{"compound": "amorphous InGaZnO4", "system": "In atom (neighbours O at 2.02, 2.05, 2.08, 2.32 and 2.33 Å; nearest metal Ga at 3.13 Å; 5.38 Å from the defect) at an O vacancy (charge +1; the missing O was bonded to 1 Ga and 2 Zn; nearest metals Zn at 1.8 Å, Zn at 2.6 Å, Ga at 3.5 Å, Zn at 3.6 Å and Zn at 3.6 Å)", "method": "r²SCAN", "remark": "a learned potential made the glass; it may ionize in a larger cell; this form is never the stable one in HSE06", "s-orbital spin population in the atom's PAW sphere [electrons]": 0.001, "p-orbital spin population in the atom's PAW sphere [electrons]": 0.000, "atomic d spin population ρd within the PAW radius [electrons]": 0.000}
{"compound": "amorphous In-Ga-Zn oxide (In:Ga:Zn = 1:4:1)", "system": "Ga atom (neighbours O at 1.84, 1.88, 1.99 and 2.22 Å; nearest metal Ga at 2.82 Å; 1.76 Å from the defect) at an O vacancy (charge +1; the missing O was bonded to 3 Ga; nearest metals Ga at 1.6 Å, Ga at 1.8 Å, Ga at 2.4 Å, Ga at 3.6 Å and Ga at 3.7 Å)", "method": "HSE06 on r2SCAN geometries", "remark": "a learned potential made the glass; this form is never the stable one in HSE06", "s-orbital spin population in the atom's PAW sphere [electrons]": 0.043, "p-orbital spin population in the atom's PAW sphere [electrons]": 0.068, "atomic d spin population ρd within the PAW radius [electrons]": 0.018}